Relaxed structures from a DFT study of Ti on Si's site next to interstitial O in SiC (P63mc)

They can include metastable forms and reference structures, such as a clean host or a free molecule. Learned potentials proposed many of the starting structures, and made any amorphous part.

A periodic cell (C200OSi199Ti, charge +1, net moment 1 μB), relaxed in r2SCAN:
401
Lattice="15.3894 0 0 -7.6947 13.3276 0 0 0 20.1543" pbc="T T T"
Si 3.079 0.001 0.019
C 6.177 0.008 1.871
C 9.241 0.004 1.882
C 12.31 0.002 1.884
C 15.379 0.002 1.884
C -1.539 2.667 1.887
C 1.528 2.676 1.874
C 4.634 2.681 1.871
C 7.702 2.67 1.885
C 10.776 2.668 1.887
C -3.077 5.332 1.888
C -0.002 5.334 1.886
C 3.078 5.333 1.887
C 6.162 5.337 1.882
C 9.237 5.333 1.887
C -4.616 7.997 1.887
C -1.539 7.994 1.886
C 1.538 7.997 1.887
C 4.615 7.996 1.886
C 7.695 7.995 1.884
C -3.074 10.648 1.874
C 0.001 10.662 1.887
C 3.076 10.662 1.886
C 6.153 10.661 1.888
C 9.23 10.653 1.884
C 3.082 0.003 1.966
Si -0.003 1.779 2.514
Si 3.083 1.841 2.489
Si 6.166 1.784 2.507
Si 9.24 1.78 2.515
Si 12.312 1.778 2.516
Si -1.54 4.444 2.517
Si 7.7 4.448 2.515
Si 10.775 4.445 2.517
Si 1.534 4.452 2.516
Si 4.625 4.459 2.511
Si -3.077 7.108 2.517
Si -0.001 7.108 2.516
Si 3.077 7.11 2.517
Si 6.156 7.111 2.513
Si 9.234 7.109 2.516
Si -4.618 9.771 2.514
Si -1.534 9.766 2.516
Si 1.539 9.773 2.517
Si 4.613 9.772 2.516
Si 7.686 9.765 2.517
Si -6.198 12.416 2.513
Si -3.021 12.413 2.489
Si 0.018 12.44 2.511
Si 3.08 12.439 2.513
Si 6.143 12.437 2.517
C 3.092 1.958 4.348
C -2.915 12.361 4.348
C -0.002 1.773 4.415
C 6.17 1.786 4.41
C 9.243 1.78 4.414
C 12.312 1.777 4.415
C -1.54 4.443 4.415
C 10.775 4.445 4.415
C 1.526 4.463 4.416
C 4.637 4.482 4.407
C 7.702 4.45 4.414
C -3.079 7.108 4.415
C -0.001 7.108 4.413
C 3.074 7.11 4.413
C 6.153 7.114 4.408
C 9.233 7.109 4.415
C 7.672 9.749 4.411
C -4.622 9.775 4.415
C -1.528 9.753 4.416
C 1.538 9.771 4.413
C 4.607 9.769 4.412
C -6.282 12.367 4.399
C 0.044 12.438 4.407
C 3.081 12.435 4.408
C 6.122 12.433 4.411
Ti 3.121 0.026 4.779
Si 6.225 0.006 5.024
Si 9.259 0.003 5.034
Si 12.297 -0.001 5.037
Si 1.524 2.691 5.03
Si 4.656 2.724 5.024
Si 7.714 2.677 5.036
Si 10.779 2.67 5.038
Si 13.846 2.667 5.038
Si -3.078 5.332 5.038
Si -0.007 5.34 5.037
Si 3.078 5.338 5.035
Si 9.24 5.335 5.038
Si 6.17 5.352 5.034
Si -1.536 7.987 5.037
Si 1.536 7.996 5.036
Si 4.612 7.995 5.035
Si 7.686 7.985 5.037
Si 10.771 7.993 5.038
Si -3.064 10.637 5.03
Si 9.201 10.624 5.04
Si 0.005 10.66 5.035
Si 3.074 10.659 5.035
Si 6.14 10.654 5.034
Si 7.645 13.32 5.04
O 3.764 0.396 6.566
C 6.277 0.017 6.926
C 9.27 0 6.925
C 1.548 2.648 6.926
C 7.724 2.683 6.931
C 10.783 2.67 6.93
C 13.849 2.664 6.93
C 4.692 2.763 6.926
C -3.074 5.334 6.928
C -0.001 5.331 6.928
C 3.077 5.324 6.926
C 9.242 5.339 6.93
C 6.173 5.364 6.925
C -1.54 7.997 6.928
C 1.534 7.994 6.926
C 4.606 7.991 6.925
C 7.676 7.977 6.927
C 10.77 7.997 6.93
C 6.128 10.647 6.926
C 9.16 10.581 6.933
C -3.089 10.68 6.926
C -0.007 10.666 6.926
C 3.067 10.656 6.925
C 4.59 13.322 6.927
C 7.587 13.306 6.933
C -5.038 13.085 7.059
Si 1.339 0.912 7.607
Si 7.781 0.904 7.564
Si 10.78 0.893 7.564
Si 13.79 0.886 7.567
Si 4.925 1.067 7.585
Si -0.005 3.561 7.561
Si 3.092 3.554 7.567
Si 6.212 3.622 7.564
Si 9.256 3.568 7.561
Si 12.315 3.56 7.561
Si -1.539 6.22 7.562
Si 1.538 6.219 7.558
Si 4.617 6.221 7.559
Si 7.702 6.225 7.564
Si 10.779 6.221 7.561
Si 9.201 8.835 7.567
Si -3.075 8.878 7.561
Si -0.002 8.886 7.558
Si 3.071 8.882 7.558
Si 6.141 8.873 7.56
Si -4.697 11.366 7.607
Si 4.598 11.546 7.56
Si 7.649 11.525 7.569
Si -1.533 11.564 7.567
Si 1.539 11.551 7.559
C 4.623 0.893 9.41
C 1.503 0.894 9.48
C 7.706 0.895 9.458
C 10.771 0.891 9.459
C 13.834 0.888 9.461
C -0.003 3.555 9.455
C 3.076 3.55 9.457
C 6.166 3.562 9.458
C 9.24 3.559 9.457
C 12.312 3.557 9.456
C -1.539 6.22 9.456
C 1.538 6.218 9.454
C 4.616 6.217 9.455
C 7.696 6.218 9.459
C 10.775 6.22 9.456
C -3.079 8.883 9.455
C -0.002 8.886 9.454
C 3.074 8.884 9.454
C 6.15 8.88 9.456
C 9.225 8.872 9.461
C -4.631 11.518 9.48
C 4.609 11.549 9.456
C 7.683 11.544 9.462
C -1.544 11.552 9.457
C 1.535 11.552 9.455
Si -4.63 13.321 10.046
Si 9.239 0 10.086
Si 1.53 2.676 10.091
Si 4.619 2.681 10.08
Si 7.705 2.672 10.085
Si 10.775 2.668 10.083
Si 13.845 2.667 10.083
Si -3.077 5.332 10.082
Si -0.002 5.334 10.08
Si 3.076 5.334 10.08
Si 6.158 5.337 10.086
Si 9.237 5.333 10.083
Si -1.538 7.995 10.08
Si 1.537 7.996 10.078
Si 4.611 7.994 10.08
Si 7.687 7.99 10.087
Si 10.77 7.992 10.083
Si 9.21 10.643 10.097
Si -3.074 10.65 10.091
Si 0.001 10.66 10.08
Si 3.073 10.659 10.08
Si 6.142 10.655 10.084
Si -1.525 13.323 10.08
Si 4.607 13.325 10.087
Si 7.666 13.318 10.097
C 3.08 0.002 11.941
C 6.154 0.004 11.961
C 9.233 0 11.971
C -1.54 2.666 11.969
C 1.537 2.667 11.972
C 4.618 2.663 11.961
C 7.697 2.668 11.969
C 10.773 2.666 11.969
C -3.078 5.332 11.968
C -0.001 5.331 11.967
C 3.076 5.33 11.967
C 6.155 5.332 11.971
C 9.234 5.332 11.969
C -4.618 7.997 11.969
C -1.54 7.997 11.967
C 1.536 7.996 11.966
C 4.613 7.995 11.968
C 7.69 7.995 11.972
C -3.079 10.661 11.972
C -0.003 10.663 11.967
C 3.074 10.661 11.968
C 6.15 10.659 11.971
C 9.227 10.658 11.976
C 4.613 13.325 11.972
C 7.687 13.325 11.976
Si -0.004 1.777 12.603
Si 3.077 1.776 12.593
Si 6.159 1.779 12.598
Si 9.236 1.778 12.601
Si 12.31 1.776 12.601
Si -1.54 4.443 12.6
Si 1.537 4.445 12.602
Si 4.616 4.444 12.598
Si 7.696 4.445 12.601
Si 10.773 4.443 12.6
Si -3.079 7.108 12.6
Si -0.001 7.108 12.599
Si 3.075 7.108 12.599
Si 6.152 7.108 12.602
Si 9.232 7.108 12.601
Si -4.619 9.771 12.603
Si -1.538 9.772 12.602
Si 1.537 9.772 12.599
Si 4.611 9.771 12.601
Si 7.687 9.77 12.606
Si -6.157 12.439 12.594
Si -3.08 12.44 12.593
Si 0 12.439 12.598
Si 3.076 12.437 12.602
Si 6.148 12.435 12.606
C -0.001 1.777 14.495
C 3.078 1.775 14.488
C 6.156 1.778 14.49
C 9.234 1.777 14.493
C 12.311 1.777 14.494
C -1.54 4.443 14.493
C 1.538 4.442 14.494
C 4.616 4.441 14.492
C 7.695 4.444 14.493
C 10.772 4.443 14.493
C -3.079 7.109 14.493
C -0.001 7.108 14.492
C 3.076 7.108 14.493
C 6.154 7.109 14.495
C 9.232 7.109 14.494
C -4.618 9.774 14.495
C -1.54 9.774 14.494
C 1.537 9.773 14.493
C 4.614 9.773 14.495
C 7.692 9.774 14.498
C -6.154 12.441 14.489
C -3.08 12.441 14.488
C -0.002 12.44 14.492
C 3.077 12.438 14.495
C 6.154 12.438 14.498
Si 0 0 15.117
Si 3.078 0.001 15.115
Si 6.154 0.001 15.115
Si 9.233 0 15.115
Si 12.31 0 15.118
Si -1.54 2.666 15.116
Si 1.539 2.665 15.116
Si 4.617 2.665 15.115
Si 7.696 2.667 15.114
Si 10.773 2.666 15.116
Si -3.078 5.332 15.116
Si -0.001 5.332 15.116
Si 3.077 5.331 15.116
Si 6.155 5.332 15.115
Si 9.234 5.332 15.116
Si -4.618 7.996 15.116
Si -1.54 7.996 15.116
Si 1.537 7.996 15.116
Si 4.615 7.996 15.117
Si 7.693 7.996 15.118
Si -6.156 10.663 15.117
Si -3.08 10.663 15.116
Si -0.001 10.662 15.116
Si 3.076 10.661 15.117
Si 6.153 10.661 15.12
C 0.002 0 17.007
C 3.078 0.001 17.006
C 6.154 0.002 17.005
C 9.234 0 17.003
C 12.311 0 17.005
C -1.539 2.666 17.004
C 1.539 2.664 17.006
C 4.617 2.665 17.005
C 7.696 2.667 17.001
C 10.773 2.667 17.004
C -3.078 5.332 17.004
C 0 5.332 17.003
C 3.078 5.332 17.004
C 6.156 5.332 17.003
C 9.234 5.332 17.004
C -4.617 7.997 17.004
C -1.539 7.997 17.003
C 1.538 7.997 17.004
C 4.616 7.997 17.005
C 7.694 7.997 17.005
C -6.155 10.664 17.007
C -3.08 10.664 17.006
C 0 10.663 17.004
C 3.077 10.662 17.005
C 6.155 10.662 17.007
Si 1.541 0.887 17.638
Si 4.615 0.888 17.637
Si 7.697 0.891 17.629
Si 10.773 0.89 17.633
Si 13.85 0.89 17.633
Si -0.002 3.555 17.631
Si 3.078 3.556 17.632
Si 6.158 3.556 17.629
Si 9.235 3.556 17.633
Si 12.312 3.555 17.634
Si -1.539 6.22 17.633
Si 1.539 6.22 17.633
Si 4.617 6.22 17.634
Si 7.696 6.22 17.633
Si 10.773 6.22 17.634
Si -3.078 8.884 17.631
Si 0 8.886 17.633
Si 3.077 8.885 17.635
Si 6.155 8.885 17.635
Si 9.234 8.885 17.633
Si -4.617 11.554 17.638
Si -1.538 11.551 17.632
Si 1.539 11.551 17.634
Si 4.616 11.551 17.635
Si 7.693 11.55 17.635
C 1.542 0.887 19.542
C 4.615 0.888 19.54
C 7.7 0.893 19.523
C 10.774 0.891 19.527
C 13.85 0.89 19.528
C -0.003 3.556 19.525
C 3.079 3.556 19.527
C 6.161 3.557 19.523
C 9.237 3.556 19.528
C 12.312 3.556 19.529
C -1.539 6.22 19.528
C 1.539 6.22 19.529
C 4.617 6.22 19.529
C 7.697 6.221 19.527
C 10.774 6.221 19.529
C -3.078 8.883 19.525
C 0 8.886 19.529
C 3.077 8.885 19.53
C 6.155 8.885 19.53
C 9.234 8.885 19.528
C -4.617 11.555 19.542
C -1.538 11.551 19.527
C 1.539 11.552 19.529
C 4.616 11.551 19.53
C 7.693 11.551 19.531
Si 6.166 0.003 20.141
Si 9.237 0.003 20.147
Si 12.311 0.001 20.149
Si 15.385 0 20.149
Si 1.535 2.672 20.143
Si 4.624 2.674 20.141
Si 7.699 2.669 20.147
Si -0.001 5.333 20.15
Si 6.159 5.334 20.147
Si -1.538 7.996 20.15
Si 7.695 7.996 20.149
Si -3.075 10.656 20.143
Si 9.231 10.659 20.149
Si -1.54 2.667 20.15
Si 10.774 2.667 20.151
Si -3.077 5.332 20.152
Si 3.078 5.333 20.15
Si 9.236 5.333 20.151
Si -4.616 7.996 20.15
Si 1.539 7.997 20.151
Si 4.616 7.997 20.151
Si 0.001 10.662 20.15
Si 3.077 10.662 20.151
Si 6.153 10.661 20.152

A periodic cell (C200OSi199Ti), relaxed in r2SCAN:
401
Lattice="15.3894 0 0 -7.6947 13.3276 0 0 0 20.1543" pbc="T T T"
Si 6.155 0 0
Si 4.619 2.667 -0.002
Si 7.693 2.667 -0.002
Si 3.081 5.334 -0.002
Si 6.157 5.333 0.001
Si 9.231 5.333 -0.002
Si 1.541 7.999 -0.002
Si 4.618 7.998 0.001
Si 7.694 7.997 0
Si 10.77 7.998 0
Si -3.079 10.662 0.001
Si -0.001 10.663 0
Si 3.078 10.661 -0.002
Si 6.155 10.66 -0.002
Si 9.232 10.66 0
C 6.152 -0.001 1.889
C 1.54 2.664 1.877
C 4.617 2.666 1.885
C 7.689 2.666 1.886
C 10.759 2.667 1.87
C 13.842 2.661 1.873
C -0.002 5.333 1.877
C 3.079 5.333 1.885
C 6.154 5.331 1.89
C 9.229 5.331 1.887
C 12.304 5.333 1.877
C -1.544 7.999 1.883
C 1.539 7.997 1.885
C 4.615 7.996 1.89
C 7.692 7.996 1.89
C 10.769 7.997 1.888
C -3.081 10.661 1.89
C -0.003 10.661 1.889
C 3.074 10.658 1.886
C 6.153 10.659 1.887
C 9.231 10.66 1.888
C -4.618 13.324 1.883
C 1.533 13.325 1.883
C 4.61 13.316 1.87
C 7.692 13.321 1.877
Si -0.002 1.77 2.491
Si 3.081 1.772 2.503
Si 6.152 1.776 2.518
Si 9.224 1.774 2.51
Si 12.289 1.765 2.478
Si -1.546 4.445 2.491
Si 1.54 4.444 2.5
Si 4.615 4.442 2.518
Si 7.691 4.442 2.519
Si 10.767 4.441 2.509
Si -3.082 7.109 2.513
Si -0.003 7.114 2.503
Si 3.076 7.108 2.518
Si 6.154 7.108 2.521
Si 9.231 7.107 2.519
Si -4.62 9.773 2.519
Si -1.543 9.773 2.519
Si 1.536 9.772 2.518
Si 4.614 9.772 2.519
Si 7.692 9.772 2.519
Si -6.158 12.436 2.513
Si -3.081 12.437 2.519
Si -0.005 12.437 2.518
Si 3.07 12.434 2.51
Si 6.151 12.436 2.509
C -0.006 1.77 4.377
C 3.085 1.768 4.393
C 6.149 1.775 4.413
C 9.217 1.771 4.403
C 12.267 1.752 4.35
C -1.548 4.442 4.377
C 1.539 4.443 4.391
C 4.613 4.441 4.415
C 7.69 4.441 4.415
C 10.767 4.439 4.406
C -3.082 7.109 4.407
C -0.005 7.12 4.393
C 3.074 7.106 4.415
C 6.153 7.107 4.417
C 9.231 7.107 4.415
C -4.62 9.772 4.414
C -1.544 9.772 4.415
C 1.533 9.77 4.413
C 4.613 9.772 4.415
C 7.691 9.773 4.415
C -6.158 12.436 4.407
C -3.083 12.436 4.415
C -0.008 12.435 4.413
C 3.064 12.428 4.403
C 6.149 12.437 4.406
Si 13.796 2.635 4.923
Si 1.552 2.653 4.977
Si 4.613 2.664 5.036
Si 7.686 2.663 5.035
Si 10.754 2.656 5.015
Si -0.005 5.349 4.977
Si 3.075 5.33 5.036
Si 6.153 5.33 5.039
Si 9.231 5.329 5.036
Si 12.308 5.331 5.021
Si -1.545 7.996 5.035
Si 1.535 7.996 5.036
Si 4.614 7.996 5.039
Si 7.692 7.996 5.039
Si 10.769 7.996 5.037
Si -3.082 10.66 5.039
Si -0.006 10.659 5.038
Si 3.07 10.657 5.035
Si 6.152 10.662 5.036
Si 9.231 10.661 5.037
Si -4.621 13.324 5.035
Si -1.545 13.325 5.038
Si 1.529 13.323 5.032
Si 4.598 13.317 5.015
Si 7.693 13.325 5.021
C 13.765 2.617 6.757
C 0.002 0 6.91
C 3.069 0.005 6.928
C 1.544 2.663 6.868
C 4.606 2.665 6.927
C 7.683 2.662 6.924
C 10.748 2.655 6.901
C -3.078 5.334 6.91
C -0.001 5.338 6.868
C 3.073 5.329 6.932
C 6.153 5.33 6.929
C 9.232 5.329 6.927
C -4.618 7.996 6.926
C -1.539 7.988 6.928
C 1.532 7.988 6.927
C 4.614 7.995 6.929
C 7.693 7.997 6.928
C -6.157 10.662 6.926
C -3.081 10.661 6.929
C -0.006 10.658 6.927
C 3.069 10.655 6.924
C 6.153 10.663 6.927
C -1.546 13.326 6.927
C 1.528 13.322 6.922
C 4.594 13.313 6.901
Si -0.06 3.52 7.165
Si 10.762 0.883 7.546
Si 13.832 0.864 7.51
Si 12.28 3.551 7.51
Si 1.527 0.9 7.555
Si 4.612 0.889 7.56
Si 7.688 0.886 7.557
Si 9.222 3.549 7.553
Si 3.068 3.555 7.56
Si 6.149 3.552 7.559
Si -1.535 6.205 7.554
Si 1.534 6.212 7.56
Si 4.616 6.22 7.562
Si 7.694 6.219 7.559
Si 10.772 6.22 7.557
Si -3.078 8.882 7.559
Si -0.003 8.882 7.56
Si 3.072 8.881 7.559
Si 6.155 8.886 7.559
Si 9.234 8.886 7.558
Si -1.543 11.549 7.559
Si 1.533 11.547 7.557
Si 4.606 11.544 7.553
Si -4.621 11.553 7.559
Si 7.694 11.551 7.557
O -0.444 3.299 8.722
C 13.839 0.752 9.389
C 10.766 0.885 9.445
C 12.187 3.613 9.389
C 1.538 0.913 9.461
C 4.62 0.889 9.457
C 7.691 0.888 9.453
C 3.113 3.553 9.464
C 6.161 3.557 9.455
C 9.208 3.554 9.45
C -1.519 6.208 9.461
C 4.622 6.223 9.457
C 7.697 6.223 9.454
C 10.769 6.238 9.454
C 1.555 6.251 9.464
C -3.074 8.885 9.456
C 0.002 8.888 9.457
C 3.082 8.89 9.455
C 6.159 8.886 9.454
C 9.236 8.887 9.454
C 1.536 11.549 9.453
C 4.603 11.529 9.45
C 7.709 11.539 9.454
C -4.615 11.555 9.456
C -1.539 11.551 9.455
C 0.171 3.653 9.931
Si 3.082 0.003 10.083
Si 6.157 -0.001 10.08
Ti 13.799 2.636 10.09
Si 4.64 2.665 10.085
Si 7.689 2.665 10.079
Si 10.742 2.667 10.07
Si 3.087 5.337 10.086
Si 6.161 5.333 10.079
Si 9.235 5.333 10.075
Si 12.304 5.34 10.073
Si -4.617 8.004 10.08
Si -1.535 7.999 10.083
Si 1.55 8.018 10.085
Si 4.621 8.001 10.079
Si 7.698 7.999 10.077
Si -6.15 10.659 10.08
Si -3.076 10.664 10.079
Si -0.001 10.665 10.08
Si 3.073 10.659 10.079
Si 6.158 10.663 10.075
Si 1.535 13.326 10.076
Si 4.603 13.301 10.07
Si 7.698 13.318 10.073
Si 1.654 2.644 10.214
Si 0.038 5.442 10.214
C 0.006 0.01 11.97
C 3.086 0.004 11.977
C 6.16 0.002 11.97
C 9.236 0.002 11.967
C 12.313 0.003 11.967
C 4.632 2.666 11.978
C 7.7 2.667 11.968
C 10.775 2.666 11.967
C -3.066 5.332 11.97
C 3.087 5.337 11.978
C 6.162 5.334 11.969
C 9.241 5.333 11.966
C -4.612 8 11.969
C -1.532 8.003 11.977
C 1.546 8.011 11.978
C 4.622 8.002 11.969
C 7.699 8 11.966
C -6.15 10.666 11.969
C -3.075 10.665 11.969
C 0.003 10.666 11.97
C 3.081 10.667 11.968
C 6.16 10.668 11.966
C -1.531 2.671 12.124
C 1.596 2.658 12.072
C 0.021 5.385 12.072
Si 0.017 1.784 12.64
Si 6.167 1.779 12.604
Si 9.238 1.78 12.598
Si 12.31 1.777 12.627
Si 4.627 4.445 12.605
Si 7.702 4.445 12.597
Si 10.781 4.444 12.598
Si -1.525 4.455 12.64
Si 1.56 4.455 12.647
Si -3.073 7.111 12.602
Si 3.084 7.117 12.605
Si 6.161 7.112 12.598
Si 9.239 7.111 12.597
Si -4.613 9.776 12.6
Si -1.537 9.78 12.602
Si 1.545 9.784 12.604
Si 4.621 9.78 12.597
Si 7.699 9.778 12.597
Si -6.151 12.443 12.602
Si -3.072 12.439 12.602
Si 0.004 12.442 12.599
Si 3.082 12.443 12.598
Si 6.161 12.447 12.598
Si 3.115 1.769 12.652
Si 0.01 7.145 12.652
C 0.019 1.772 14.531
C 3.101 1.771 14.532
C 6.164 1.778 14.499
C 9.237 1.779 14.494
C 12.304 1.774 14.519
C 1.548 4.449 14.53
C 4.623 4.444 14.501
C 7.7 4.445 14.493
C 10.779 4.445 14.496
C -1.534 4.462 14.531
C -3.073 7.114 14.499
C 0.006 7.132 14.532
C 3.082 7.113 14.501
C 6.16 7.111 14.494
C 9.237 7.111 14.493
C -4.613 9.776 14.495
C -1.536 9.779 14.498
C 1.544 9.781 14.499
C 4.621 9.778 14.493
C 7.698 9.777 14.493
C -6.149 12.441 14.499
C -3.072 12.439 14.498
C 0.004 12.442 14.495
C 3.081 12.442 14.494
C 6.16 12.444 14.496
Si 0.007 -0.001 15.129
Si 6.161 0.001 15.119
Si 9.237 0.003 15.116
Si 12.313 0 15.124
Si -1.534 2.669 15.122
Si 1.553 2.664 15.139
Si 4.631 2.668 15.132
Si 7.7 2.668 15.117
Si 10.772 2.668 15.124
Si -3.076 5.339 15.129
Si 0.005 5.345 15.139
Si 3.087 5.337 15.131
Si 6.162 5.334 15.118
Si 9.238 5.334 15.115
Si -4.614 8 15.117
Si -1.539 8.007 15.131
Si 1.547 8.009 15.132
Si 4.622 8.001 15.118
Si 7.699 8 15.115
Si -6.152 10.664 15.117
Si -3.075 10.665 15.12
Si 0.003 10.667 15.119
Si 3.082 10.667 15.117
Si 6.16 10.666 15.115
Si -4.608 13.323 15.131
C 6.158 0.001 17.008
C 9.235 0.001 17.005
C -1.537 2.667 17.011
C 1.546 2.667 17.022
C 4.624 2.669 17.017
C 7.697 2.668 17.006
C 10.771 2.669 17.01
C -3.08 5.336 17.014
C 0.004 5.337 17.022
C 3.085 5.336 17.016
C 6.16 5.334 17.007
C 9.235 5.334 17.004
C -4.616 7.999 17.007
C -1.541 8.002 17.016
C 1.545 8.002 17.017
C 4.621 8 17.007
C 7.697 7.999 17.005
C -6.154 10.662 17.007
C -3.077 10.664 17.008
C 0.001 10.664 17.008
C 3.08 10.664 17.006
C 6.158 10.663 17.004
C -7.692 13.324 17.014
C -4.614 13.325 17.016
C 4.619 13.326 17.01
Si 1.541 0.887 17.641
Si 4.62 0.889 17.64
Si 7.696 0.891 17.635
Si 10.773 0.89 17.634
Si 13.852 0.889 17.635
Si 0.002 3.556 17.639
Si 3.084 3.558 17.643
Si 6.161 3.558 17.639
Si 9.233 3.558 17.635
Si 12.312 3.557 17.635
Si -1.539 6.223 17.641
Si 1.545 6.224 17.643
Si 4.623 6.224 17.639
Si 7.697 6.222 17.635
Si 10.771 6.223 17.637
Si -3.079 8.888 17.64
Si 0.002 8.888 17.64
Si 3.083 8.889 17.639
Si 6.159 8.887 17.635
Si 9.234 8.886 17.636
Si -4.616 11.549 17.64
Si 4.619 11.549 17.635
Si 7.696 11.549 17.637
Si -1.538 11.552 17.638
Si 1.541 11.552 17.635
C 1.539 0.887 19.532
C 4.617 0.889 19.533
C 7.693 0.89 19.53
C 10.77 0.888 19.527
C 13.849 0.886 19.527
C 0 3.555 19.531
C 3.081 3.557 19.534
C 6.157 3.557 19.532
C 9.229 3.558 19.527
C 12.308 3.555 19.527
C -1.541 6.222 19.532
C 1.542 6.222 19.534
C 4.62 6.222 19.533
C 7.694 6.221 19.531
C 10.768 6.222 19.531
C -3.081 8.887 19.533
C 0 8.886 19.533
C 3.08 8.886 19.532
C 6.156 8.885 19.531
C 9.232 8.885 19.531
C -4.618 11.548 19.533
C 1.539 11.55 19.53
C 4.617 11.546 19.527
C 7.694 11.546 19.531
C -1.54 11.551 19.533
Si 9.232 0 20.15
Si 1.54 2.666 20.146
Si 10.766 2.668 20.142
Si 13.847 2.664 20.143
Si 0 5.333 20.146
Si 12.307 5.333 20.147
Si 4.615 13.322 20.142
Si 7.693 13.324 20.147
Si -1.542 7.999 20.151
Si -4.617 13.325 20.151
